First-principles data

DFT (PBEsol) predicts that S occupying Ti sites at the (131) twin plane in C54 TiSi2 (1.37 solute atoms nm⁻², cell setting with a shortest and c longest) (remark: not checked against measurements) has an E_seg at the most stable site vs. the same site type in bulk TiSi2 (negative if bound) of -0.99 eV.